Computed values

1. NiCrTe2 (space group P21/c): r2SCAN+rVV10 maximum on-site magnetic moment 3.10 Bohr magnetons, net magnetization 0.00 T, absolute DOS spin polarization at EF 0.00 %, FM stabilisation energy against the most favourable competing order -44 meV per magnetic atom
2. YNi₄Pt (space group Cmmm, No. 65), (100) surface plane: r2SCAN surface energy σ 2.12 J/m²